r2SCAN meta-GGA predicts that the (010) face of Ca₃Zn [Pnma] (5.0 Å slab) has an average nearest-neighbour interatomic distance of 3.006 angstrom, a separation of the film's two opposite outermost atomic planes of 3.516 angstrom and a smallest interatomic separation of 2.968 angstrom.
r2SCAN meta-GGA gives the (110) face of Hf₂Nb₂Zn [I4/mmm] (9.4 Å slab) an average nearest-neighbour interatomic distance of 2.805 angstrom, a separation of the film's two opposite outermost atomic planes of 7.183 angstrom and a smallest interatomic separation of 2.700 angstrom.
r2SCAN meta-GGA gives the (101) surface of Ta2Ru3Al [P4/mmm] (8.8 Å film) an average nearest-neighbour interatomic distance of 2.550 angstrom, a separation of the film's two opposite outermost atomic planes of 7.683 angstrom and a smallest interatomic separation of 2.437 angstrom.
r2SCAN meta-GGA predicts that the (100) surface of Zr2Zn3 [Fdd2] (6.9 Å film) has an average nearest-neighbour interatomic distance of 2.644 angstrom, a separation of the film's two opposite outermost atomic planes of 5.819 angstrom and a smallest interatomic separation of 2.463 angstrom.
r2SCAN meta-GGA predicts that the (001) surface of orthorhombic PtSi [Pnma] (8.9 Å film) has an average nearest-neighbour interatomic distance of 2.397 angstrom, a separation of the film's two opposite outermost atomic planes of 7.983 angstrom and a smallest interatomic separation of 2.363 angstrom.
DFT (PBEsol) gives a (100) film of CeCoGe3 (about 11 Å thick, with Y for the outermost Ce) an average nearest-neighbour interatomic distance of 2.424 angstrom, an out-of-plane distance between the outermost atoms of 8.801 angstrom and a distance from a substituted site to the nearest host atom in the film of 2.880 angstrom.
r²SCAN+D3(BJ) gives an atomically thin sheet of Se₂V [P6̄m2] (4 layers thick) an average nearest-neighbour interatomic distance of 2.488 angstrom, an out-of-plane distance between the outermost atoms of 22.21 angstrom and an average spacing between adjacent layers of 6.348 angstrom.
HSE06 hybrid DFT predicts that the (100) face of GaO₄Ta [C2/m] (12.0 Å slab) has an average nearest-neighbour interatomic distance of 1.877 angstrom, a separation of the film's two opposite outermost atomic planes of 11.92 angstrom and a smallest interatomic separation of 1.747 angstrom.